Tl₂NbBr₄F₂ [#139] was studied in r2SCAN+rVV10, where its distance to the next valence band of its spin equals 1.47 eV. Within r2SCAN+rVV10, UH₂Br [#166] is found to have a distance to the next valence band of its spin of 0.20 eV. Within r2SCAN+U, Sr₄MnTi₃O₁₂ [#229] is found to have a distance to the next valence band of its spin of 0.00 eV. Within DFT (r2SCAN), Au(BF₄)F [#85] is found to have a distance to the next valence band of its spin of 0.00 eV. Within DFT (r2SCAN), In₂CrNpO₈ [#65] is found to have a distance to the next valence band of its spin of 0.40 eV. NaFeSe2 [C2/c] was studied in DFT (r2SCAN), where its distance to the next valence band of its spin equals 0.03 eV. Tl4PaU3O12 [Im-3m] was studied in r2SCAN+U, where its distance to the next valence band of its spin equals 0.00 eV. SrCoO₃ [#20] was studied in r2SCAN+U, where its distance to the next valence band of its spin equals 0.01 eV.